Computed values

1. unsupported w-ZnO(0001) film (P6_3mc, 7 cation layers), adsorbate-free: r2SCAN+rVV10 (remark: not checked against measurements; includes the effect of the field from its faces' net charge) excess normal force per unit width per face along the 3.23 Å cell edge (positive in tension) -4.66 N/m, excess in-plane normal force per unit width per face perpendicular to the 3.23 Å cell edge (positive in tension) -4.84 N/m, magnitude of the excess shear stress per face along the 3.23 Å cell edge 0.15 N/m